First-principles data

- Nb$_2$TiSiC$_4$ [P3m1], +1.6% [11$\bar{2}$0] uniaxial strain: PBEsol (remark: without LO-TO splitting) highest optical phonon frequency at Γ 699 cm-1
- RhAsSe [P2$_1$3]: SevenNet-l3i5+D3(BJ) (machine-learned potential) ω$_{max}$(Γ) of the simulation cell 249.3 cm-1